Relaxed structures from a DFT study of a neutral Si atom on C's site in H-covered diamond(110)

They can include metastable forms and reference structures, such as a clean host or a free molecule. Learned potentials proposed many of the starting structures, and made any amorphous part.

A slab (C191H48Si), relaxed in r2SCAN+rVV10 with the first 48 atoms held:
240
Lattice="10.0618 0 0 0 10.6722 0 0 0 22.5" pbc="T T F"
H 0 0.266 6
H 2.515 0.266 6
H 5.031 0.266 6
H 7.546 0.266 6
H 1.258 2.402 6
H 3.773 2.402 6
H 6.289 2.402 6
H 8.804 2.402 6
H 0 3.823 6
H 2.515 3.823 6
H 5.031 3.823 6
H 7.546 3.823 6
H 1.258 5.96 6
H 3.773 5.96 6
H 6.289 5.96 6
H 8.804 5.96 6
H 0 7.381 6
H 2.515 7.381 6
H 5.031 7.381 6
H 7.546 7.381 6
H 1.258 9.517 6
H 3.773 9.517 6
H 6.289 9.517 6
H 8.804 9.517 6
C 0 0.889 6.882
C 2.515 0.889 6.882
C 5.031 0.889 6.882
C 7.546 0.889 6.882
C 1.258 1.779 6.882
C 3.773 1.779 6.882
C 6.289 1.779 6.882
C 8.804 1.779 6.882
C 0 4.447 6.882
C 2.515 4.447 6.882
C 5.031 4.447 6.882
C 7.546 4.447 6.882
C 1.258 5.336 6.882
C 3.773 5.336 6.882
C 6.289 5.336 6.882
C 8.804 5.336 6.882
C 0 8.004 6.882
C 2.515 8.004 6.882
C 5.031 8.004 6.882
C 7.546 8.004 6.882
C 1.258 8.893 6.882
C 3.773 8.893 6.882
C 6.289 8.893 6.882
C 8.804 8.893 6.882
C 5.031 -0.001 8.127
C 1.258 2.67 8.125
C 3.774 2.67 8.128
C 6.288 2.67 8.128
C 8.804 2.67 8.125
C 0 3.555 8.124
C 2.516 3.555 8.126
C 5.031 3.555 8.128
C 7.546 3.555 8.126
C 1.258 6.227 8.125
C 3.774 6.227 8.125
C 6.288 6.227 8.125
C 8.804 6.227 8.125
C 0 7.113 8.124
C 2.516 7.113 8.125
C 5.031 7.113 8.125
C 7.546 7.113 8.125
C 1.258 9.785 8.124
C 3.774 9.785 8.125
C 6.288 9.785 8.125
C 8.804 9.785 8.124
C 0 10.671 8.124
C 2.516 10.671 8.125
C 7.546 10.671 8.125
C 0 0.89 9.382
C 2.516 0.89 9.384
C 5.031 0.891 9.387
C 7.546 0.89 9.384
C 1.258 1.779 9.383
C 3.774 1.779 9.389
C 6.288 1.779 9.389
C 8.804 1.779 9.383
C 0 4.446 9.382
C 2.516 4.446 9.385
C 5.031 4.446 9.388
C 7.545 4.446 9.385
C 1.258 5.335 9.383
C 3.774 5.335 9.384
C 6.288 5.335 9.384
C 8.803 5.335 9.383
C 0 8.004 9.381
C 2.516 8.004 9.382
C 5.031 8.004 9.383
C 7.546 8.004 9.382
C 1.258 8.894 9.381
C 3.774 8.895 9.384
C 6.288 8.895 9.384
C 8.804 8.894 9.381
C 0 0.001 10.637
C 2.517 0.002 10.641
C 5.031 0.003 10.646
C 7.545 0.002 10.641
C 1.258 2.667 10.64
C 8.804 2.667 10.64
C 0 3.557 10.639
C 2.516 3.557 10.644
C 7.546 3.557 10.644
C 1.259 6.224 10.638
C 3.774 6.224 10.641
C 6.288 6.224 10.641
C 8.803 6.224 10.638
C 0 7.113 10.637
C 2.516 7.114 10.639
C 5.031 7.114 10.641
C 7.546 7.114 10.639
C 1.258 9.784 10.637
C 3.774 9.785 10.642
C 6.288 9.785 10.642
C 8.804 9.784 10.637
C 3.774 2.669 10.651
C 6.288 2.669 10.651
C 5.031 3.557 10.652
C 0 0.888 11.894
C 2.516 0.889 11.902
C 5.031 0.893 11.911
C 7.546 0.889 11.902
C 1.258 1.778 11.896
C 3.774 1.781 11.916
C 6.288 1.781 11.916
C 8.804 1.778 11.896
C 0 4.446 11.894
C 2.516 4.445 11.902
C 5.031 4.445 11.914
C 7.546 4.445 11.902
C 1.259 5.334 11.896
C 3.773 5.336 11.901
C 6.289 5.336 11.901
C 8.803 5.334 11.896
C 0 8.002 11.891
C 2.514 8.007 11.893
C 5.031 8.006 11.897
C 7.547 8.007 11.893
C 1.257 8.892 11.89
C 3.774 8.896 11.898
C 6.288 8.896 11.898
C 8.805 8.892 11.89
C 0 3.558 13.15
C 1.258 6.226 13.149
C 3.765 6.234 13.149
C 6.297 6.234 13.149
C 8.804 6.226 13.149
C 0 7.112 13.146
C 2.513 7.12 13.147
C 7.549 7.12 13.147
C 1.255 9.776 13.146
C 8.807 9.776 13.146
C 0 10.666 13.146
C 5.031 0.006 13.168
C 1.256 2.664 13.153
C 3.77 2.67 13.189
C 6.291 2.67 13.189
C 8.806 2.664 13.153
C 2.514 3.557 13.164
C 5.031 3.56 13.196
C 7.548 3.557 13.164
C 5.031 7.118 13.153
C 3.773 9.784 13.158
C 6.289 9.784 13.158
C 2.511 10.666 13.153
C 7.551 10.666 13.153
C 0 0.88 14.405
C 2.502 0.872 14.414
C 5.031 0.895 14.444
C 7.56 0.872 14.414
C 1.247 1.766 14.409
C 3.751 1.762 14.45
C 6.311 1.762 14.45
C 8.814 1.766 14.409
C 2.508 4.448 14.42
C 7.554 4.448 14.42
C 0 4.456 14.404
C 5.031 4.516 14.427
C 1.256 5.337 14.41
C 8.806 5.337 14.41
C 3.762 5.356 14.408
C 6.299 5.356 14.408
C 0 8 14.402
C 2.513 8.009 14.408
C 5.031 8.009 14.414
C 7.549 8.009 14.408
C 1.253 8.883 14.402
C 3.773 8.89 14.415
C 6.289 8.89 14.415
C 8.809 8.883 14.402
C 1.215 2.686 15.63
C 8.847 2.686 15.63
C 0 3.545 15.624
C 1.255 6.248 15.641
C 8.807 6.248 15.641
C 3.762 6.259 15.639
C 6.3 6.259 15.639
C 0 7.098 15.638
C 2.508 7.107 15.642
C 5.031 7.101 15.647
C 7.554 7.107 15.642
C 1.249 9.779 15.633
C 8.813 9.779 15.633
C 0 10.638 15.635
C 2.499 10.627 15.642
C 7.563 10.627 15.642
C 2.445 3.529 15.658
C 7.617 3.529 15.658
C 3.77 9.793 15.652
C 6.292 9.793 15.652
C 5.031 10.649 15.664
C 3.6 2.575 15.751
C 6.462 2.575 15.751
Si 5.031 3.58 16.038
H 0 4.135 16.545
H 3.753 5.652 16.549
H 6.308 5.652 16.549
H 1.242 9.18 16.547
H 8.82 9.18 16.547
H 2.465 0.532 16.565
H 7.597 0.532 16.565
H 0 0.557 16.554
H 5.031 0.576 16.581
H 3.425 1.922 16.601
H 6.637 1.922 16.601
H 1.206 2.096 16.551
H 8.856 2.096 16.551
H 2.415 4.133 16.571
H 7.647 4.133 16.571
H 1.254 5.656 16.559
H 8.808 5.656 16.559
H 0 7.697 16.551
H 2.503 7.705 16.556
H 5.031 7.696 16.564
H 7.559 7.705 16.556
H 3.767 9.191 16.564
H 6.294 9.191 16.564
H 5.031 4.209 17.389

A slab (C191H48Si), relaxed in r2SCAN+rVV10 with the first 48 atoms held:
240
Lattice="10.0618 0 0 0 10.6722 0 0 0 22.5" pbc="T T F"
H 0 0.266 6
H 2.515 0.266 6
H 5.031 0.266 6
H 7.546 0.266 6
H 1.258 2.402 6
H 3.773 2.402 6
H 6.289 2.402 6
H 8.804 2.402 6
H 0 3.823 6
H 2.515 3.823 6
H 5.031 3.823 6
H 7.546 3.823 6
H 1.258 5.96 6
H 3.773 5.96 6
H 6.289 5.96 6
H 8.804 5.96 6
H 0 7.381 6
H 2.515 7.381 6
H 5.031 7.381 6
H 7.546 7.381 6
H 1.258 9.517 6
H 3.773 9.517 6
H 6.289 9.517 6
H 8.804 9.517 6
C 0 0.889 6.882
C 2.515 0.889 6.882
C 5.031 0.889 6.882
C 7.546 0.889 6.882
C 1.258 1.779 6.882
C 3.773 1.779 6.882
C 6.289 1.779 6.882
C 8.804 1.779 6.882
C 0 4.447 6.882
C 2.515 4.447 6.882
C 5.031 4.447 6.882
C 7.546 4.447 6.882
C 1.258 5.336 6.882
C 3.773 5.336 6.882
C 6.289 5.336 6.882
C 8.804 5.336 6.882
C 0 8.004 6.882
C 2.515 8.004 6.882
C 5.031 8.004 6.882
C 7.546 8.004 6.882
C 1.258 8.893 6.882
C 3.773 8.893 6.882
C 6.289 8.893 6.882
C 8.804 8.893 6.882
C 1.258 2.671 8.125
C 3.773 2.67 8.125
C 6.289 2.67 8.125
C 8.804 2.671 8.125
C 0 3.556 8.126
C 2.516 3.556 8.126
C 5.031 3.556 8.124
C 7.546 3.556 8.126
C 1.258 6.227 8.126
C 3.773 6.227 8.127
C 6.289 6.227 8.127
C 8.804 6.227 8.126
C 0 7.112 8.125
C 2.516 7.113 8.126
C 5.031 7.112 8.127
C 7.546 7.113 8.126
C 1.258 9.785 8.124
C 3.773 9.784 8.125
C 6.289 9.784 8.125
C 8.804 9.785 8.124
C 0 10.671 8.124
C 2.515 10.67 8.125
C 5.031 10.67 8.125
C 7.547 10.67 8.125
C 0 0.892 9.382
C 2.515 0.889 9.382
C 5.031 0.889 9.384
C 7.547 0.889 9.382
C 1.258 1.781 9.383
C 3.772 1.779 9.383
C 6.289 1.779 9.383
C 8.804 1.781 9.383
C 0 4.448 9.385
C 2.516 4.447 9.386
C 5.031 4.446 9.382
C 7.546 4.447 9.386
C 1.258 5.337 9.385
C 3.773 5.336 9.387
C 6.289 5.336 9.387
C 8.804 5.337 9.385
C 0 8.003 9.382
C 2.515 8.003 9.384
C 5.031 8.003 9.386
C 7.547 8.003 9.384
C 1.257 8.893 9.381
C 3.773 8.892 9.384
C 6.289 8.892 9.384
C 8.805 8.893 9.381
C 0 0.004 10.636
C 1.258 2.67 10.642
C 3.771 2.666 10.642
C 6.291 2.666 10.642
C 8.804 2.67 10.642
C 0 3.559 10.643
C 2.515 3.558 10.645
C 5.031 3.558 10.636
C 7.546 3.558 10.645
C 1.258 6.226 10.643
C 3.773 6.225 10.649
C 6.289 6.225 10.649
C 8.804 6.226 10.643
C 0 7.115 10.641
C 2.514 7.116 10.643
C 5.031 7.114 10.648
C 7.547 7.116 10.643
C 1.255 9.784 10.635
C 3.773 9.782 10.64
C 6.289 9.782 10.64
C 8.807 9.784 10.635
C 2.512 10.669 10.637
C 5.031 10.67 10.64
C 7.55 10.669 10.637
C 0 0.894 11.896
C 2.509 0.882 11.892
C 5.031 0.884 11.898
C 7.553 0.882 11.892
C 1.257 1.781 11.898
C 3.759 1.761 11.894
C 6.302 1.761 11.894
C 8.805 1.781 11.898
C 0 4.449 11.902
C 2.515 4.448 11.907
C 5.031 4.437 11.899
C 7.547 4.448 11.907
C 1.257 5.339 11.903
C 3.77 5.336 11.914
C 6.291 5.336 11.914
C 8.805 5.339 11.903
C 0 8.007 11.895
C 2.508 8.014 11.896
C 5.031 8.006 11.905
C 7.553 8.014 11.896
C 1.254 8.9 11.892
C 3.772 8.896 11.9
C 6.29 8.896 11.9
C 8.808 8.9 11.892
C 3.76 2.638 13.149
C 6.302 2.638 13.149
C 5.031 3.468 13.092
C 1.253 9.788 13.149
C 8.809 9.788 13.149
C 0 0.008 13.15
C 2.511 -0.001 13.153
C 5.031 -0.001 13.157
C 7.551 0 13.153
C 1.257 2.671 13.16
C 8.805 2.671 13.16
C 0 3.563 13.161
C 2.513 3.561 13.166
C 7.549 3.561 13.166
C 1.253 6.231 13.16
C 8.808 6.231 13.16
C 3.75 6.251 13.168
C 6.312 6.251 13.168
C 0 7.12 13.154
C 2.504 7.136 13.152
C 5.031 7.123 13.171
C 7.558 7.136 13.152
C 3.771 9.785 13.156
C 6.29 9.785 13.156
C 0 0.897 14.413
C 2.508 0.884 14.418
C 5.031 0.884 14.423
C 7.554 0.884 14.418
C 1.256 1.778 14.418
C 3.767 1.759 14.429
C 6.295 1.759 14.429
C 8.806 1.778 14.418
C 0 4.46 14.426
C 2.476 4.465 14.442
C 7.586 4.466 14.442
C 1.236 5.339 14.431
C 8.826 5.339 14.431
C 0 8.013 14.411
C 2.505 8.027 14.418
C 5.031 8.02 14.425
C 7.557 8.027 14.418
C 1.25 8.901 14.407
C 3.77 8.9 14.419
C 6.292 8.9 14.419
C 8.812 8.901 14.407
C 3.637 5.438 14.461
C 6.425 5.438 14.461
Si 5.031 4.414 14.594
C 1.247 9.802 15.638
C 8.815 9.802 15.638
C 2.503 10.643 15.647
C 7.559 10.643 15.647
C 0 10.661 15.639
C 3.72 2.592 15.731
C 6.342 2.592 15.731
C 1.247 2.685 15.655
C 8.815 2.685 15.655
C 0 3.543 15.653
C 2.503 3.531 15.675
C 7.559 3.531 15.675
C 1.248 6.265 15.661
C 3.728 6.319 15.698
C 6.334 6.319 15.698
C 8.814 6.265 15.661
C 0 7.114 15.651
C 5.031 7.136 15.672
C 2.482 7.157 15.679
C 7.58 7.157 15.679
C 3.769 9.803 15.653
C 6.293 9.803 15.653
C 5.031 10.654 15.656
C 5.031 3.324 16.007
H 0 0.58 16.558
H 2.478 0.552 16.569
H 5.031 0.586 16.567
H 7.584 0.552 16.569
H 3.527 1.919 16.564
H 6.535 1.919 16.564
H 1.235 2.083 16.567
H 8.827 2.083 16.567
H 0 4.137 16.571
H 2.502 4.123 16.595
H 7.56 4.123 16.595
H 1.25 5.673 16.581
H 3.735 5.704 16.607
H 6.327 5.704 16.607
H 8.812 5.673 16.581
H 0 7.719 16.561
H 2.428 7.774 16.578
H 5.031 7.751 16.574
H 7.634 7.774 16.578
H 1.233 9.208 16.553
H 3.767 9.204 16.566
H 6.295 9.204 16.566
H 8.828 9.208 16.553
H 5.031 3.776 17.002

A slab (C191H48Si), relaxed in r2SCAN+rVV10 with the first 48 atoms held:
240
Lattice="10.0618 0 0 0 10.6722 0 0 0 22.5" pbc="T T F"
H 0 0.266 6
H 2.515 0.266 6
H 5.031 0.266 6
H 7.546 0.266 6
H 1.258 2.402 6
H 3.773 2.402 6
H 6.289 2.402 6
H 8.804 2.402 6
H 0 3.823 6
H 2.515 3.823 6
H 5.031 3.823 6
H 7.546 3.823 6
H 1.258 5.96 6
H 3.773 5.96 6
H 6.289 5.96 6
H 8.804 5.96 6
H 0 7.381 6
H 2.515 7.381 6
H 5.031 7.381 6
H 7.546 7.381 6
H 1.258 9.517 6
H 3.773 9.517 6
H 6.289 9.517 6
H 8.804 9.517 6
C 0 0.889 6.882
C 2.515 0.889 6.882
C 5.031 0.889 6.882
C 7.546 0.889 6.882
C 1.258 1.779 6.882
C 3.773 1.779 6.882
C 6.289 1.779 6.882
C 8.804 1.779 6.882
C 0 4.447 6.882
C 2.515 4.447 6.882
C 5.031 4.447 6.882
C 7.546 4.447 6.882
C 1.258 5.336 6.882
C 3.773 5.336 6.882
C 6.289 5.336 6.882
C 8.804 5.336 6.882
C 0 8.004 6.882
C 2.515 8.004 6.882
C 5.031 8.004 6.882
C 7.546 8.004 6.882
C 1.258 8.893 6.882
C 3.773 8.893 6.882
C 6.289 8.893 6.882
C 8.804 8.893 6.882
C 1.257 2.669 8.127
C 3.773 2.669 8.125
C 6.289 2.669 8.125
C 8.804 2.669 8.127
C 0 3.555 8.127
C 2.515 3.555 8.127
C 5.031 3.556 8.116
C 7.547 3.555 8.127
C 1.257 6.227 8.126
C 3.771 6.229 8.124
C 6.29 6.229 8.124
C 8.805 6.227 8.126
C 0 7.111 8.125
C 2.514 7.114 8.125
C 5.031 7.114 8.126
C 7.548 7.114 8.125
C 1.256 9.785 8.125
C 3.773 9.785 8.126
C 6.289 9.785 8.126
C 8.806 9.785 8.125
C 0 10.671 8.125
C 2.515 10.67 8.125
C 5.031 10.671 8.127
C 7.547 10.67 8.126
C 0 0.887 9.386
C 2.513 0.886 9.386
C 5.031 0.889 9.389
C 7.549 0.886 9.386
C 1.257 1.777 9.387
C 3.772 1.777 9.387
C 6.29 1.777 9.387
C 8.805 1.777 9.387
C 0 4.446 9.387
C 2.514 4.447 9.386
C 5.031 4.446 9.363
C 7.548 4.447 9.386
C 1.257 5.336 9.386
C 3.77 5.34 9.381
C 6.292 5.34 9.381
C 8.805 5.336 9.386
C 0 8.001 9.382
C 2.51 8.009 9.382
C 5.031 8.007 9.385
C 7.551 8.009 9.382
C 1.254 8.892 9.381
C 3.772 8.894 9.385
C 6.29 8.894 9.385
C 8.808 8.892 9.381
C 1.256 2.665 10.647
C 3.768 2.667 10.646
C 6.294 2.667 10.646
C 8.806 2.666 10.647
C 0 3.556 10.647
C 2.513 3.556 10.647
C 5.031 3.568 10.612
C 7.549 3.556 10.647
C 1.256 6.226 10.645
C 3.757 6.248 10.635
C 6.305 6.248 10.635
C 8.805 6.226 10.645
C 0 7.112 10.644
C 2.508 7.125 10.638
C 5.031 7.123 10.643
C 7.554 7.125 10.638
C 1.253 9.774 10.641
C 3.771 9.779 10.645
C 6.291 9.779 10.645
C 8.808 9.774 10.641
C 0 10.667 10.644
C 2.506 10.659 10.64
C 5.031 10.668 10.647
C 7.556 10.659 10.64
C 5.031 4.548 11.779
C 0 0.884 11.904
C 2.501 0.865 11.893
C 5.031 0.879 11.91
C 7.561 0.865 11.893
C 3.743 1.745 11.899
C 6.319 1.745 11.899
C 1.252 1.773 11.905
C 8.81 1.773 11.905
C 0 4.444 11.908
C 2.511 4.445 11.906
C 7.551 4.446 11.906
C 1.257 5.335 11.907
C 8.805 5.335 11.907
C 3.759 5.368 11.883
C 6.303 5.368 11.883
C 0 7.998 11.905
C 2.513 8.004 11.906
C 5.031 8.005 11.908
C 7.548 8.004 11.906
C 1.255 8.889 11.905
C 3.772 8.892 11.907
C 6.29 8.892 11.907
C 8.807 8.889 11.905
C 3.632 2.562 13.179
C 6.431 2.562 13.179
C 1.235 2.666 13.172
C 8.827 2.666 13.172
C 2.475 3.544 13.175
C 7.587 3.544 13.175
C 0 3.553 13.171
Si 5.031 3.57 13.208
C 1.259 6.221 13.169
C 3.775 6.231 13.179
C 6.287 6.231 13.179
C 8.803 6.221 13.169
C 0 7.109 13.166
C 2.514 7.115 13.171
C 5.031 7.118 13.174
C 7.548 7.115 13.171
C 1.253 9.776 13.165
C 3.771 9.778 13.168
C 6.291 9.778 13.168
C 8.808 9.776 13.165
C 0 10.669 13.165
C 2.509 10.661 13.169
C 5.031 10.666 13.17
C 7.553 10.661 13.169
C 0 0.883 14.433
C 5.031 0.877 14.437
C 1.251 1.766 14.438
C 8.811 1.766 14.438
C 0 4.449 14.436
C 7.552 4.449 14.45
C 1.257 5.333 14.438
C 8.805 5.333 14.438
C 0 8 14.424
C 2.509 8.011 14.43
C 5.031 8.011 14.434
C 7.552 8.011 14.43
C 1.252 8.886 14.425
C 3.771 8.89 14.43
C 6.291 8.89 14.43
C 8.81 8.886 14.425
C 2.498 0.862 14.454
C 7.564 0.862 14.454
C 3.741 1.737 14.456
C 6.32 1.737 14.456
C 2.51 4.449 14.45
C 3.757 5.369 14.491
C 6.304 5.369 14.491
C 5.031 4.55 14.649
C 1.252 2.679 15.669
C 3.759 2.669 15.693
C 6.303 2.669 15.692
C 8.81 2.679 15.669
C 0 3.536 15.666
C 2.508 3.533 15.678
C 7.554 3.533 15.678
C 1.254 6.25 15.666
C 8.807 6.25 15.666
C 3.748 6.291 15.701
C 6.313 6.291 15.701
C 0 7.096 15.66
C 2.496 7.127 15.678
C 5.031 7.124 15.681
C 7.566 7.127 15.678
C 1.247 9.783 15.665
C 3.77 9.79 15.667
C 6.292 9.79 15.667
C 8.815 9.783 15.665
C 0 10.643 15.662
C 2.5 10.627 15.677
C 5.031 10.643 15.668
C 7.561 10.627 15.677
C 5.031 3.529 15.783
H 0 0.567 16.579
H 2.496 0.553 16.592
H 5.031 0.571 16.582
H 7.566 0.553 16.592
H 1.248 2.083 16.585
H 3.726 2.061 16.599
H 6.336 2.061 16.599
H 8.815 2.083 16.585
H 0 4.134 16.582
H 2.503 4.129 16.595
H 7.559 4.129 16.595
H 1.256 5.654 16.584
H 3.754 5.688 16.615
H 6.307 5.687 16.615
H 8.806 5.655 16.584
H 0 7.696 16.573
H 2.462 7.737 16.583
H 5.031 7.737 16.585
H 7.6 7.737 16.583
H 1.229 9.181 16.576
H 3.775 9.187 16.578
H 6.287 9.187 16.578
H 8.833 9.181 16.576
H 5.031 4.005 16.778

A slab (C191H48Si), relaxed in r2SCAN+rVV10 with the first 48 atoms held:
240
Lattice="10.0618 0 0 0 10.6722 0 0 0 22.5" pbc="T T F"
H 0 0.266 6
H 2.515 0.266 6
H 5.031 0.266 6
H 7.546 0.266 6
H 1.258 2.402 6
H 3.773 2.402 6
H 6.289 2.402 6
H 8.804 2.402 6
H 0 3.823 6
H 2.515 3.823 6
H 5.031 3.823 6
H 7.546 3.823 6
H 1.258 5.96 6
H 3.773 5.96 6
H 6.289 5.96 6
H 8.804 5.96 6
H 0 7.381 6
H 2.515 7.381 6
H 5.031 7.381 6
H 7.546 7.381 6
H 1.258 9.517 6
H 3.773 9.517 6
H 6.289 9.517 6
H 8.804 9.517 6
C 0 0.889 6.882
C 2.515 0.889 6.882
C 5.031 0.889 6.882
C 7.546 0.889 6.882
C 1.258 1.779 6.882
C 3.773 1.779 6.882
C 6.289 1.779 6.882
C 8.804 1.779 6.882
C 0 4.447 6.882
C 2.515 4.447 6.882
C 5.031 4.447 6.882
C 7.546 4.447 6.882
C 1.258 5.336 6.882
C 3.773 5.336 6.882
C 6.289 5.336 6.882
C 8.804 5.336 6.882
C 0 8.004 6.882
C 2.515 8.004 6.882
C 5.031 8.004 6.882
C 7.546 8.004 6.882
C 1.258 8.893 6.882
C 3.773 8.893 6.882
C 6.289 8.893 6.882
C 8.804 8.893 6.882
C 0 0.001 8.125
C 1.257 2.67 8.128
C 3.77 2.666 8.123
C 6.292 2.666 8.123
C 8.805 2.67 8.128
C 0 3.556 8.128
C 2.514 3.555 8.127
C 5.031 3.556 8.105
C 7.548 3.555 8.127
C 1.257 6.229 8.127
C 3.771 6.229 8.128
C 6.291 6.229 8.128
C 8.805 6.229 8.127
C 0 7.115 8.127
C 2.513 7.117 8.127
C 5.031 7.114 8.13
C 7.549 7.117 8.127
C 1.254 9.786 8.124
C 3.772 9.784 8.126
C 6.29 9.784 8.126
C 8.808 9.786 8.124
C 2.511 10.666 8.124
C 5.031 10.668 8.126
C 7.551 10.666 8.124
C 0 0.891 9.388
C 2.508 0.878 9.381
C 5.031 0.88 9.386
C 7.554 0.878 9.381
C 1.256 1.778 9.388
C 3.756 1.756 9.377
C 6.306 1.756 9.377
C 8.806 1.778 9.388
C 0 4.448 9.389
C 2.512 4.448 9.388
C 5.031 4.435 9.35
C 7.55 4.448 9.388
C 1.255 5.339 9.389
C 3.767 5.338 9.386
C 6.295 5.338 9.386
C 8.806 5.339 9.389
C 0 8.01 9.387
C 2.506 8.018 9.383
C 5.031 8.009 9.39
C 7.556 8.018 9.383
C 1.253 8.903 9.385
C 3.771 8.898 9.388
C 6.291 8.898 9.388
C 8.809 8.903 9.385
C 5.031 3.454 10.511
C 3.759 2.635 10.623
C 6.303 2.635 10.622
C 1.256 2.668 10.65
C 8.805 2.668 10.65
C 2.51 3.558 10.647
C 7.552 3.558 10.647
C 1.251 6.232 10.647
C 8.81 6.232 10.647
C 3.742 6.261 10.639
C 6.32 6.261 10.639
C 0 7.121 10.648
C 2.5 7.141 10.635
C 7.562 7.141 10.635
C 0 0.005 10.651
C 2.513 -0.001 10.651
C 7.549 0 10.651
C 0 3.559 10.65
C 5.031 7.127 10.652
C 1.255 9.787 10.651
C 3.772 9.785 10.651
C 6.29 9.785 10.651
C 8.807 9.787 10.651
C 5.031 10.671 10.651
C 0 0.893 11.914
C 2.514 0.888 11.916
C 5.031 0.885 11.916
C 7.548 0.888 11.916
C 1.258 1.782 11.914
C 3.773 1.771 11.918
C 6.289 1.771 11.918
C 8.804 1.782 11.914
Si 5.031 4.444 11.925
C 0 4.452 11.913
C 2.474 4.461 11.915
C 7.588 4.461 11.915
C 1.234 5.338 11.914
C 8.828 5.338 11.914
C 3.629 5.443 11.916
C 6.433 5.443 11.916
C 0 8.008 11.913
C 2.51 8.016 11.914
C 5.031 8.011 11.914
C 7.552 8.016 11.914
C 1.254 8.901 11.914
C 3.771 8.899 11.914
C 6.291 8.899 11.914
C 8.808 8.901 11.913
C 0 0.006 13.175
C 2.513 0 13.178
C 5.031 -0.001 13.179
C 7.549 0 13.179
C 3.759 2.635 13.217
C 6.303 2.635 13.217
C 1.257 2.668 13.178
C 8.805 2.668 13.178
C 0 3.56 13.176
C 2.51 3.559 13.185
C 7.552 3.559 13.185
C 1.252 6.232 13.179
C 8.81 6.232 13.179
C 3.743 6.26 13.193
C 6.319 6.26 13.193
C 0 7.122 13.177
C 2.5 7.141 13.193
C 5.031 7.127 13.177
C 7.562 7.141 13.193
C 1.254 9.787 13.176
C 3.772 9.784 13.177
C 6.29 9.784 13.177
C 8.807 9.787 13.176
C 5.031 3.457 13.342
C 0 0.894 14.44
C 1.256 1.774 14.442
C 8.806 1.774 14.442
C 0 4.452 14.439
C 2.512 4.451 14.446
C 7.55 4.451 14.447
C 1.256 5.337 14.441
C 8.806 5.337 14.441
C 0 8.013 14.439
C 2.504 8.023 14.446
C 5.031 8.013 14.439
C 7.557 8.023 14.446
C 1.252 8.9 14.443
C 3.77 8.895 14.44
C 6.292 8.895 14.44
C 8.81 8.9 14.443
C 2.507 0.879 14.453
C 5.031 0.882 14.451
C 7.555 0.879 14.453
C 3.756 1.751 14.464
C 6.306 1.751 14.465
C 5.031 4.438 14.513
C 3.767 5.335 14.455
C 6.295 5.335 14.455
C 1.255 2.686 15.673
C 3.764 2.676 15.698
C 6.298 2.675 15.698
C 8.807 2.686 15.673
C 0 3.541 15.67
C 2.511 3.539 15.68
C 5.031 3.529 15.744
C 7.551 3.538 15.68
C 1.256 6.248 15.671
C 8.806 6.248 15.671
C 3.768 6.252 15.678
C 6.293 6.252 15.678
C 0 7.1 15.67
C 2.51 7.105 15.675
C 5.031 7.102 15.671
C 7.552 7.105 15.675
C 1.25 9.801 15.678
C 3.771 9.797 15.677
C 6.291 9.797 15.677
C 8.812 9.801 15.678
C 2.508 10.644 15.681
C 5.031 10.646 15.68
C 7.554 10.644 15.681
C 0 10.659 15.675
H 0 0.587 16.589
H 2.508 0.571 16.596
H 5.031 0.574 16.594
H 7.554 0.571 16.596
H 1.251 2.089 16.588
H 3.739 2.076 16.612
H 6.323 2.076 16.612
H 8.811 2.089 16.588
H 0 4.138 16.586
H 2.504 4.138 16.594
H 7.558 4.138 16.594
H 1.254 5.651 16.587
H 3.77 5.659 16.597
H 6.292 5.659 16.597
H 8.808 5.651 16.588
H 0 7.696 16.586
H 2.505 7.699 16.593
H 5.031 7.702 16.585
H 7.557 7.699 16.593
H 1.241 9.198 16.589
H 3.77 9.193 16.588
H 6.291 9.193 16.588
H 8.821 9.198 16.59
H 5.031 4.085 16.688
